Calculated properties

## C₁₆H₂₀S₂ (space group P1̄, #2), P = 2 GPa
r²SCAN+D3(BJ) results
remark: without LO-TO splitting
top optical phonon: 3217 cm⁻¹

## HfRuGe (space group P6̄m2, #187)
GGA-PBEsol results
remark: without LO-TO splitting
top optical phonon: 257 cm⁻¹

## ordered Ge₀.₇₅Sn₀.₂₅S₀.₇₅Te₀.₂₅ (space group Amm2, #38)
PET-OMAD-S (machine-learned potential) results
remark: without LO-TO splitting
top optical phonon: 244 cm⁻¹

## Pd4CuIn5 (space group P3m1)
PET-OMat-S (machine-learned potential) results
remark: without LO-TO splitting
top optical phonon: 200 cm⁻¹

## PtPdCd₄ (space group P4/mmm, #123)
PET-OMat-S (machine-learned potential) results
remark: without LO-TO splitting
top optical phonon: 151 cm⁻¹

## Sr₂PtIn₃Ga₄ (space group P4̄m2, #115)
GGA-PBEsol results
remark: without LO-TO splitting
top optical phonon: 205 cm⁻¹

## FeCo₅Al₄ (space group P4/mmm, #123)
GGA-PBEsol results
remark: without LO-TO splitting
top optical phonon: 411 cm⁻¹

## YSc₄Mn₅ (space group P4/mmm, #123)
PET-OMat-S (machine-learned potential) results
remark: without LO-TO splitting
top optical phonon: 198 cm⁻¹

## CaTaNO₂ (space group P4/mmm, #123)
GGA-PBEsol results
remark: without LO-TO splitting
top optical phonon: 661 cm⁻¹

## CrFe₅Cu₂ (space group I4/mmm, #139)
MACE-MPA-0 (machine-learned potential) results
remark: without LO-TO splitting
top optical phonon: 238 cm⁻¹

## In₂ZrC (space group P6₃/mmc, #194)
PET-OMAD-S (machine-learned potential) results
remark: doubtful: it relaxed to a cell whose proportions differ from the given one's by over 8%; without LO-TO splitting
top optical phonon: 390 cm⁻¹

## CoNi₂ (space group Cmcm, #63)
r²SCAN results
remark: without LO-TO splitting
top optical phonon: 284 cm⁻¹

## AgSbS₁₆F₆ (space group C2/c, #15), P = 0.5 GPa
r²SCAN+D3(BJ) results
remark: without LO-TO splitting
top optical phonon: 648 cm⁻¹

## ZrFeZn5 (space group P4/mmm)
PET-OMat-S (machine-learned potential) results
remark: without LO-TO splitting
top optical phonon: 266 cm⁻¹

## TiNb₂Cu (space group P4mm, #99)
PET-OMat-S (machine-learned potential) results
remark: without LO-TO splitting
top optical phonon: 239 cm⁻¹

## C₄Cl₃CoO₄Ge (space group R3, #146)
rVV10 results
remark: without LO-TO splitting
top optical phonon: 2082 cm⁻¹

## ordered Ba₁.₅Sr₀.₅GeO₄ (space group Amm2, #38)
rigid-ion Morse (force field) results
remark: without LO-TO splitting
top optical phonon: 791 cm⁻¹

## Ta₂TiMo₉ (space group Immm, #71)
SevenNet-l3i5 (machine-learned potential) results
remark: without LO-TO splitting
top optical phonon: 220 cm⁻¹

## Bi₂SO₆ (space group Cmce, #64)
MACE-MPA-0 (machine-learned potential) results
remark: without LO-TO splitting
top optical phonon: 967 cm⁻¹

## Cr2SbTe6 (space group P-31m)
SevenNet-l3i5 (machine-learned potential) results
remark: doubtful: it relaxed to a cell whose proportions differ from the given one's by over 8%; without LO-TO splitting
top optical phonon: 214 cm⁻¹

## ordered Ba₀.₅Sr₀.₅AlF₅ (space group Imm2, #44)
PET-MAD-S 1.6+D3(BJ) (machine-learned potential) results
remark: without LO-TO splitting
top optical phonon: 851 cm⁻¹

## CaMgZr₂O₆ (space group Pmn2₁, #31)
MACE-MPA-0 (machine-learned potential) results
remark: without LO-TO splitting
top optical phonon: 723 cm⁻¹

## ordered HgTe₀.₃₇₅Se₀.₆₂₅ (space group Cm, #8)
rVV10 results
remark: without LO-TO splitting
top optical phonon: 201 cm⁻¹

## Ce₂CoRuSi₂ (space group P4̄m2, #115)
MACE-MPA-0 (machine-learned potential) results
remark: without LO-TO splitting
top optical phonon: 330 cm⁻¹

## Hf₃TeS₅ (space group P31m, #157)
PET-OMAD-S+D3(BJ) (machine-learned potential) results
remark: without LO-TO splitting
top optical phonon: 319 cm⁻¹

## ZnCd3SeTe3 (space group R3m)
PET-OMAD-S (machine-learned potential) results
remark: without LO-TO splitting
top optical phonon: 187 cm⁻¹

## ErPdAs₂ (space group P4/nmm, #129)
PET-OMat-S (machine-learned potential) results
remark: not the ground state; without LO-TO splitting
top optical phonon: 185 cm⁻¹

## BiInCl₆ (space group R3̄, #148)
BEEF-vdW results
remark: without LO-TO splitting
top optical phonon: 273 cm⁻¹

## PtCo5Al6 (space group Cmmm)
r²SCAN results
remark: doubtful; without LO-TO splitting
top optical phonon: 409 cm⁻¹

## WGaP (space group C2, #5)
MACE-MPA-0 (machine-learned potential) results
remark: without LO-TO splitting
top optical phonon: 316 cm⁻¹

## In3GaAs3Sb (space group P4/mmm)
PET-OMAD-S (machine-learned potential) results
remark: without LO-TO splitting
top optical phonon: 187 cm⁻¹

## Ti₂SiPTe₂ (space group P4̄m2, #115)
rVV10 results
remark: without LO-TO splitting
top optical phonon: 370 cm⁻¹